Relaxed structures from a DFT study of S on O's site next to interstitial O in SiO2 (P3221)

They can include metastable forms and reference structures, such as a clean host or a free molecule. Learned potentials proposed many of the starting structures, and made any amorphous part.

A periodic cell (O96SSi48, charge +1, net moment 1 μB), relaxed in r2SCAN:
145
Lattice="-12.2978 4.2601 0 -2.4596 -12.7802 0 7.3787 4.2601 10.8319" pbc="T T T"
Si -8.581 -6.28 0.049
Si -10.968 -2.013 -0.001
Si -3.571 -6.261 0.053
Si -8.61 2.25 0.107
O -11.944 2.776 0.514
O -4.614 -10.29 0.636
O -11.985 -6.034 0.639
O -7.095 -6.044 0.625
O -9.498 -1.775 0.643
O -4.578 -1.658 0.563
O -7.087 2.437 0.598
O -2.132 -6.031 0.75
O -2.11 -2.308 1.094
O -4.619 1.713 1.102
O -2.15 -11.02 1.155
O -9.557 -6.771 1.247
O -4.613 -6.778 1.17
O -11.942 -2.499 1.194
O -6.999 -2.445 1.186
O -9.559 2.029 1.385
Si -3.585 -2.167 1.736
Si -3.604 -10.772 1.806
Si -6.076 -6.511 1.788
Si -8.474 -2.268 1.794
Si -6.068 1.962 1.765
Si -11.107 2.216 1.773
Si -11.032 -6.498 1.852
Si -1.086 -6.534 1.873
O 0.494 -3.442 2.158
O -4.107 -3.575 2.342
O -8.928 -3.707 2.372
O -6.594 0.581 2.413
O -6.593 -7.883 2.454
O -1.576 -7.922 2.533
O -1.662 0.636 2.47
O -11.62 -7.827 2.552
O -5.997 -5.344 2.904
O -3.561 -1.101 2.948
O -5.987 3.09 2.918
O -3.523 -9.639 2.959
O -10.96 -5.307 2.954
O -8.447 -1.181 3.01
O 1.167 -1.043 3.036
O -0.949 -5.437 3.065
Si -9.907 -4.242 3.533
Si -5.049 -4.191 3.508
Si -0.082 -4.144 3.48
Si -7.544 -8.53 3.583
Si -2.598 -8.511 3.636
Si -7.488 -0.009 3.62
Si -2.606 0.009 3.624
Si 2.188 0.03 3.683
O -10.69 -2.941 4.122
O -8.517 -7.401 4.207
O -3.523 -7.325 4.215
O -5.978 -3.061 4.186
O 1.261 -4.554 4.318
O -8.417 1.14 4.26
O -3.536 1.154 4.273
O -1.001 -3.167 4.358
O 1.239 1.144 4.362
O -9.076 -4.885 4.748
O -4.115 -4.81 4.676
O -1.688 -0.653 4.776
O -6.528 -0.593 4.781
O -9.169 3.604 4.801
O -4.153 3.657 4.762
O -1.749 -9.124 4.881
Si 1.81 -5.877 4.998
Si -3.678 -6.195 5.35
Si -8.578 -6.288 5.372
Si -5.976 -1.981 5.388
Si -8.57 2.244 5.43
Si -3.638 2.28 5.424
Si -1.125 -1.993 5.467
Si 1.196 2.251 5.52
O -9.141 -1.533 5.84
O -7.137 -6.037 6.032
O -4.501 -1.766 5.995
O -2.258 -5.923 6.11
O 0.321 -1.684 6.111
O -2.192 2.514 6.106
O 2.677 2.462 6.124
O -7.133 2.556 6.091
O 0.643 -6.041 6.216
O -4.684 -6.709 6.494
O -7.126 5.995 6.529
S 0.173 -7.491 6.632
O 2.735 -2.579 6.583
O -6.909 -2.508 6.615
O -4.657 1.799 6.576
O -2.101 -2.508 6.651
O 0.233 1.824 6.742
Si -8.393 -2.181 7.144
Si -6.125 -6.521 7.186
Si -3.593 -2.296 7.224
Si -6.105 2.049 7.232
Si 3.751 1.973 7.231
Si 1.302 -2.263 7.257
Si -1.275 1.941 7.305
Si -1.605 -6.53 7.432
O -9.157 -3.516 7.65
O -4.148 -3.698 7.803
O -1.773 0.501 7.825
O -4.117 4.859 7.843
O 0.691 -3.628 7.873
O -6.59 0.647 7.861
O 3.281 0.606 7.922
O 0.11 4.972 7.981
O -6.061 -5.402 8.349
O 3.846 3.165 8.328
O 3.873 -5.388 8.363
O -3.617 -1.224 8.436
O 1.439 -1.186 8.45
O -6.028 3.156 8.408
O -1.132 -5.444 8.482
O -1.341 2.936 8.587
Si 2.332 -8.434 8.902
Si -5.08 -4.293 8.987
Si -2.675 -0.067 9.047
Si -7.497 0.019 9.034
Si -5.047 4.273 9.033
Si -0.194 -4.246 9.071
Si 2.353 -0.023 9.085
Si -0.498 4.14 9.229
O 1.39 -7.308 9.574
O -1.17 -3.153 9.724
O -5.978 -3.14 9.664
O 3.88 -3.105 9.705
O -3.571 1.112 9.682
O 1.396 1.12 9.696
O -5.932 5.464 9.667
O 5.781 3.754 10.014
O -1.41 5.175 10.039
O -4.111 -4.968 10.093
O 0.733 3.621 10.128
O 0.778 -4.854 10.204
O -6.566 -0.629 10.18
O -1.727 -0.649 10.219
O -4.119 3.625 10.185
O 3.304 -0.606 10.251
Si 6.278 2.402 10.743
Si 1.314 -6.252 10.807
Si -6.06 -2.017 10.821
Si 1.335 2.285 10.809

A periodic cell (O96SSi48, charge -2), relaxed in r2SCAN:
145
Lattice="-12.2978 4.2601 0 -2.4596 -12.7802 0 7.3787 4.2601 10.8319" pbc="T T T"
Si -6.105 -1.989 0.007
Si -3.639 -6.265 0.072
Si -1.206 -2 0.106
O -11.823 -6.038 0.47
O -7.02 -5.899 0.499
O -9.547 -1.75 0.621
O -7.15 2.557 0.57
O -4.838 -10.143 0.737
O -2.162 -6.023 0.68
O -4.666 -1.721 0.687
O -12.034 2.343 0.728
O -4.793 1.643 0.92
O -9.544 1.747 1.118
O -9.44 -6.682 1.196
O -11.983 -2.478 1.193
O -7.109 -2.501 1.163
S -2.059 -11.703 1.312
O -4.639 -6.662 1.27
O -2.222 -2.419 1.293
Si -10.959 -6.518 1.742
Si -6.157 1.982 1.715
Si -1.141 -6.496 1.837
Si -6.168 -6.443 1.772
Si -8.571 -2.267 1.805
Si -3.708 -2.252 1.881
Si -10.954 1.967 1.854
Si -4.718 -10.359 2.346
O -6.826 -7.764 2.302
O -6.708 0.576 2.32
O -9.094 -3.652 2.427
O -4.211 -3.684 2.43
O -11.391 -7.907 2.45
O -1.61 -7.851 2.536
O -11.388 0.555 2.513
O -2.237 0.822 2.639
O -11.003 -5.376 2.902
O -6.043 3.029 2.912
O -3.427 -9.643 2.956
O -6.151 -5.34 2.959
O -1.073 -5.349 2.973
O -8.505 -1.175 2.995
O -3.748 -1.24 3.137
O 1.497 -1.233 3.056
O -3.514 2.988 3.126
Si -7.323 -8.774 3.544
Si -2.568 -8.517 3.641
Si -10.005 -4.32 3.59
Si -5.154 -4.27 3.609
Si -0.089 -4.267 3.642
Si -7.549 -0.002 3.57
Si -9.905 4.268 3.589
Si -2.907 -0.03 3.81
O -8.373 -7.535 4.155
O -8.464 1.134 4.247
O -3.562 -7.403 4.271
O -10.88 -3.165 4.313
O -6.048 -3.102 4.26
O -0.999 -3.09 4.254
O 1.468 1.103 4.325
O -9.067 -5.026 4.684
O -6.569 -0.593 4.714
O -1.721 -0.62 4.742
O -3.889 0.862 4.715
O -1.644 -9.133 4.814
O -4.227 -4.919 4.763
O 0.795 -4.923 4.821
O -8.947 3.658 4.767
O -4.523 3.562 5.145
Si -8.517 -6.439 5.283
Si -3.678 -6.286 5.421
Si -6.063 -1.96 5.399
Si -1.124 -1.955 5.393
Si 1.322 2.248 5.436
Si -8.495 2.258 5.413
Si 1.314 -6.305 5.466
Si -3.793 2.213 5.618
O -7.1 -6.079 5.996
O -2.206 -6.025 6.029
O -4.59 -1.781 6.028
O 0.317 -1.644 6.04
O -2.231 2.472 6.016
O -7.055 2.38 6.12
O 2.751 2.524 6.128
O -9.557 -1.786 6.162
O -7.079 5.919 6.491
O -4.661 -6.803 6.598
O 0.259 -6.783 6.593
O -2.106 -2.492 6.555
O 2.748 -2.482 6.551
O -7.061 -2.407 6.58
O 0.26 1.76 6.559
O -4.589 1.771 6.97
Si -6.14 -6.52 7.203
Si -1.207 -6.51 7.199
Si -3.578 -2.291 7.183
Si 1.299 -2.212 7.191
Si -1.21 2.001 7.173
Si 3.817 1.971 7.206
Si -8.496 -2.263 7.289
Si -6.128 1.988 7.384
O -4.019 -3.74 7.737
O 0.707 -3.59 7.786
O -1.725 0.628 7.839
O -1.713 -7.887 7.863
O -8.923 -3.701 7.881
O 3.267 0.61 7.882
O -4.238 4.943 7.949
O -6.661 0.615 8.025
O -6.053 -5.323 8.286
O -1.175 -5.346 8.315
O -1.14 3.127 8.337
O -3.535 -1.178 8.352
O 1.387 -1.132 8.389
O 3.94 3.091 8.367
O 3.824 -5.446 8.487
O -6.174 3.178 8.481
Si -5.06 -4.205 8.897
Si 2.392 -8.535 9.029
Si -0.228 -4.207 8.953
Si -2.655 0.001 9.004
Si 2.331 -0.002 9.044
Si -0.208 4.26 9.001
Si -5.172 4.286 9.089
Si -7.551 -0.059 9.194
O -5.836 -2.887 9.349
O 1.461 -7.336 9.569
O -1.131 -3.058 9.629
O -1.148 5.407 9.622
O -3.59 1.13 9.677
O 1.399 1.149 9.684
O 3.764 -3.184 9.804
O -6.118 5.385 9.785
O -4.223 -4.867 10.114
O 0.702 -4.872 10.076
O -1.687 -0.565 10.162
O 3.258 -0.633 10.202
O -4.186 3.632 10.193
O 0.721 3.626 10.163
O -6.602 -0.645 10.338
O 5.689 3.626 10.25
Si 1.215 -6.248 10.739
Si -5.994 -2.11 10.811
Si -1.139 -1.937 10.803
Si -3.636 2.259 10.827
Si -1.219 6.551 10.768
